Computed values

When ordered In0.75Al0.25Sb in P-43m is calculated with r2SCAN+rVV10, the electron effective mass is 0.05 m_e.

When BaAg2SnTe3S in P1 is calculated with r2SCAN+rVV10, the electron effective mass is 0.37 m_e.

When CdZnTe2 in R3m is calculated with r2SCAN+rVV10, the electron effective mass is 0.12 m_e.

When SrCa2FeH8 in P-3m1 is calculated with DFT-r2SCAN, the electron effective mass is 1.30 m_e.

When Na2LiCrH6 in Fm-3m is calculated with DFT-r2SCAN, the electron effective mass is 2.40 m_e.

When C3H5NO3 in P21/c is calculated with r2SCAN+rVV10, the electron effective mass is 4.30 m_e.

We ran r2SCAN+rVV10 on Rb3Br2Cl in P-3m1 and found that its electron effective mass is 0.40 m_e.

We ran r2SCAN+rVV10 on chalcopyrite MgSnSb2 and found that its electron effective mass is 0.10 m_e.

We ran DFT-r2SCAN on SrYAgSeS2 in Cmcm and found that its electron effective mass is 0.84 m_e.

When Ba4SiAs4 in P-43n is calculated with r2SCAN+rVV10, the electron effective mass is 1.80 m_e.

We ran r2SCAN+U on Cs2LiMoF6 in Fm-3m and found that its electron effective mass is 22.00 m_e.

When Tb3OsO7 in Cmcm is calculated with DFT-r2SCAN, the electron effective mass is 1.60 m_e.